{"compound": "H-covered Cu(111) at a coverage of 1.5 H atoms/nm², starting from the clean surface", "system": "removal of one surface atom as Cu(g), surface area of 0.66 nm² per cell", "method": "RPBE//r2SCAN+rVV10", "remark": "not checked against measurements; an upper bound", "lowest removal energy found among the sites, with any ligands supplied by the surface [eV]": 3.65}
{"compound": "bare m-HfO2(001) + 8.5 HCl(ads)/nm² in a rearranged geometry", "system": "removal of one surface atom as HfCl4(g), surface area of 1.05 nm² per cell", "method": "RPBE//r2SCAN+rVV10", "remark": "not checked against measurements; a rebuilt layer, which a real surface needn't reach; an upper bound", "lowest removal energy found among the sites, with any ligands supplied by the surface [eV]": -0.95}
{"compound": "partially Br-substituted Si(110):H (one H per top Si atom, 9.6 H nm⁻² exchanged for Br)", "system": "removal of one surface atom as SiBr2(g), surface area of 1.25 nm² per cell", "method": "rev-vdW-DF2//r2SCAN+rVV10", "remark": "not checked against measurements; a rebuilt layer, which a real surface needn't reach; an upper bound", "lowest removal energy found among the sites, with any ligands supplied by the surface [eV]": 3.49}
{"compound": "initially bare Si0.5Ge0.5(100), with buckled dimers (p(2×2)), after adsorbing 3.3 HF per nm²", "system": "removal of one surface atom as GeH(g), surface area of 1.23 nm² per cell", "method": "rev-vdW-DF2//r2SCAN+rVV10", "remark": "not checked against measurements; an upper bound; one random arrangement of the alloy", "lowest removal energy found among the sites, with any ligands supplied by the surface [eV]": 5.21}
{"compound": "initially clean Ge(100)-p(2×2) with buckled dimers after adsorption of 6.3 Br atoms per nm²", "system": "removal of one surface atom as GeBr4(g), surface area of 1.28 nm² per cell", "method": "HSE06//r2SCAN+rVV10", "remark": "not checked against measurements; an upper bound", "lowest removal energy found among the sites, with any ligands supplied by the surface [eV]": 4.33}
{"compound": "Br-covered Al(111) at a coverage of 10.9 Br atoms/nm², starting from the clean surface", "system": "removal of one surface atom as AlBr2(g), surface area of 0.83 nm² per cell", "method": "r2SCAN+rVV10", "remark": "not checked against measurements; a rebuilt layer, which a real surface needn't reach; an upper bound", "lowest removal energy found among the sites, with any ligands supplied by the surface [eV]": 2.25}
{"compound": "initially bare TiN(100), after adsorbing 8.4 O per nm²", "system": "removal of one surface atom as TiO2(g), 0.71 nm² cell", "method": "rev-vdW-DF2//r2SCAN+rVV10", "remark": "not checked against measurements; a rebuilt layer, which a real surface needn't reach; an upper bound; the slab may be too thin", "lowest removal energy found among the sites, with any ligands supplied by the surface [eV]": 7.22}
{"compound": "HF/anatase-TiO2(101) (coverage 2.6 nm⁻², clean starting surface)", "system": "removal of one surface atom as H2O(g), surface area of 1.16 nm² per cell", "method": "HSE06//r2SCAN+rVV10", "remark": "not checked against measurements; an upper bound", "lowest removal energy found among the sites, with any ligands supplied by the surface [eV]": 1.14}